Simulation summary

ScBeCH [No. 166] was studied in rev-vdW-DF2, where its crystallographic density D_x equals 3.06 g/cm^3, its formation energy ΔE_cp relative to the most competing phases equals -4 meV per atom and its D(E_F) equals 0.10 per eV per atom.

BAsO3 [No. 33] was studied in r2SCAN meta-GGA, where its crystallographic density D_x equals 2.62 g/cm^3, its formation energy ΔE_cp relative to the most competing phases equals 21 meV per atom and its cohesive energy equals 5.40 eV atom⁻¹.